DFT results

With PBEsol, we obtain for the (100) face of Cr3NAs (I4/mcm) (d_slab = 5.3 Å) (remark: doubtful: the cells may be in different spin or electronic states, so their differences needn't come from the stated change) a density of states within about 0.2 eV of the Fermi energy of 0.733 states/eV per atom, a near-EF spin polarization of 18.65 % and a largest atomic spin magnetic moment of 1.841 μB.

With BEEF-vdW, we obtain for the (110) face of CoCu2Al4 (C2/m) (d_slab = 7.9 Å) a density of states within about 0.2 eV of the Fermi energy of 0.518 states/eV per atom.

Calculations on a (0001) film of iridium (Ir) (~13 Å thick, outermost Ir replaced by Pt) with PBEsol yield a density of states within about 0.2 eV of the Fermi energy of 1.227 states/eV per atom.

With HSE06, we obtain for Ru3NiAl6 (Amm2) a density of states within about 0.2 eV of the Fermi energy of 0.245 states/eV per atom.

Calculations on the (010) face of Hf3NbCN2 (Imm2) (d_slab = 6.8 Å) with vdW-DF-cx yield a density of states within about 0.2 eV of the Fermi energy of 0.400 states/eV per atom.

Calculations on the (010) surface of V5Co (Cmmm) (18.3 Å film) with r2SCAN yield a density of states within about 0.2 eV of the Fermi energy of 1.121 states/eV per atom.

Calculations on the (110) face of YSc4 (I4/mmm) (d_slab = 9.3 Å) with PBEsol yield a density of states within about 0.2 eV of the Fermi energy of 2.462 states/eV per atom.

With r2SCAN, we obtain for a (010) film of manganese tetraboride (MnB4) (approximately 11 Å thick) (remark: doubtful) a density of states within about 0.2 eV of the Fermi energy of 0.181 states/eV per atom.